First-principles data

At the DFT-PBE level, a neutral Ga monovacancy (VGa) (next to 6 Ga and 6 Ge) in Ga<sub>3</sub>Ge<sub>2</sub> (space group No. 166) (35 atoms per supercell) shows an average displacement of first-nearest-neighbor atoms away from the defect site of -0.099 Å and a max. displacement of host atoms of 0.156 Å. According to rev-vdW-DF2, a neutral Sb monovacancy (VSb) (site 2 of 2) in GeSb<sub>2</sub>S<sub>4</sub> (space group No. 160) (28 atoms per supercell) has an average displacement of first-nearest-neighbor atoms away from the defect site of 0.073 Å and a max. displacement of host atoms of 0.373 Å.